Computed values

MgO, n-type conduction | r²SCAN+SOC | Seebeck coefficient at 600 K and a carrier concentration of 1e+18 cm⁻³ -455 uV/K | Seebeck coefficient at 600 K and a carrier concentration of 1e+19 cm⁻³ -261 uV/K | Seebeck coefficient at 600 K and a carrier concentration of 1e+20 cm⁻³ -98 uV/K